Calculated properties

According to r²SCAN, BaNb7O9 (P4/mmm, tetragonal) has a wavelength (dip in reflectance) of 460 nm and a reflectance (dip in reflectance) of 39 %. At the HSE06 level, AgEu2Te4 (P-4m2, tetragonal) shows a computed band gap of 0.00 eV. According to r²SCAN, B2HfK2O6 (R-3m, rhombohedral) has an energy above hull of 0.0 meV/atom, a cohesive energy of 6.28 eV/atom, a density of 4.44 g/cm³ and a formation energy with spin-orbit coupling of -2.870 eV/atom. At the r²SCAN level, Pt9Zn2Zr (P4/mmm, tetragonal) shows an interband ε2 (0.5 eV) of 52, an interband ε2 (0.75 eV) of 44, an interband ε2 (1 eV) of 40, an interband ε2 (1.25 eV) of 29, an interband ε2 (1.5 eV) of 23 and an interband ε2 (2 eV) of 31. At the HSE06 level, AgF6KRh (P312, trigonal) shows a computed least direct gap of 1.43 eV. According to r²SCAN, Cu3Au-type InZr3 has a mean Bader charge (Zr) of 0.50 e and a mean Bader charge (In) of -1.49 e. At the r2SCAN+rVV10 level, Cl4F2K2Pa (C2/m, monoclinic) shows a magnetisation of 0.052 T. At the r2SCAN+rVV10 level, C6H18FeHgN4Sb2Se5 (P-1, triclinic) shows a formation energy of -0.21 eV/atom.